| crystal | space group | system | functional | remark | result |
|---|---|---|---|---|---|
| bare tetragonal SrTiO3(001), SrO-ended | - | - | HSE06 ΔSCF on r2SCAN+rVV10 geometries | its lab check passed, but had no case like this; the real surface's full reconstruction is left out | core-level O 1s binding energy (interior line, about 4 Å deep, from the vacuum level, calibrated to one measured line) 531.41 eV |
| gas-phase dissociative ionization e⁻ + SiH3(nPr) → SiH2(nPr)⁺ + H + 2 e⁻ | - | - | ωB97M-V//ωB97X-D3(BJ) | not checked against measurements | thermochemical threshold energy at 0 K 10.74 eV |
| Cu | Fm-3m, No. 225 | substitutional Al-F pair (both on Cu sites), 108-site supercell, pair separation 4.35 Å, ideal site separation 4.37 Å, 1 common host neighbor | DFT-r2SCAN | - | change in the relaxation volume on pairing 0.1 Å³; largest displacement of a host atom 0.07 Å; Bader charge of Al 1.77 e; shortest Al-Cu distance 2.52 Å; displacement of Al off the lattice site 0.01 Å; Bader charge of F -0.75 e |
| GaSb | F-43m | 30° Shockley partial, Burgers vector 1/6⟨112⟩, line along ⟨110⟩, glide plane (111), core structure: Ga core: glide set, with its core atoms paired along the line; Sb core: glide set, unreconstructed, dipole array with cores 21 Å apart | DFT-r2SCAN | this method missed its lab check; the cell has little or no gap, so it may not be converged; the structures' cores lie at unlike spacings | core energy above that of the lowest structure in r2SCAN (mean of the Ga and Sb cores) 0.044 eV/Å |